RPBE on rescaled r²SCAN geometries run on Al3Ru2 (space group I4/mmm), freestanding [100]-oriented nanowire, 0.92 nm in diameter,, 15-atom Al9Ru6 repeat unit, axial transport at 300 K (remark: not checked against measurements) finished: ballistic conductance = 6.28 G₀, Sharvin conductance per unit cross section GSh/A = 0.720 ×10¹⁵ S/m², area-normalized ballistic conductance relative to bulk = 1.51, conductivity ratio σ/σ_bulk assuming equal, constant relaxation times = 1.13